[GGA-PBEsol] Sr2UCdO6 (space group Fm-3m) (remark: without LO-TO splitting): highest phonon wavenumber at q = 0 (without LO–TO splitting) = 792 1/cm
[r²SCAN] As4HfNi8Zr (space group Cmmm, No. 65), +2% biaxial strain parallel to (100): average volume per atom = 13 Å^3/atom
[r²SCAN] Rh3Y2Zr2 (space group R-3m, No. 166), -0.5% biaxial strain parallel to (0001): εzz (z normal to the (0001) plane) = 0.846 %
[GGA-PBEsol] HfTe3 (space group P4/nmm, No. 129) (remark: doubtful): DOS near EF (about ±0.2 eV) = 0.642 states/eV per atom
[LDA] MnGaSbS (space group R3m) (remark: not the ground state): magnetic moment per atom = 1.2 μB per atom
[r²SCAN] CoNi9Pt2 (space group P4/mmm, No. 123), uniaxially strained by -1.6% along [100]: average volume per atom = 11 Å^3/atom
[PET-OMat-S (machine-learned potential)] Mg2Ni (space group Fm-3m, No. 225): total energy with respect to the P6222 structure = 218.8 meV atom⁻¹
[GFN1-xTB (tight binding)] C3Ti3V (space group Cmcm, No. 63): K0 = 227 GPa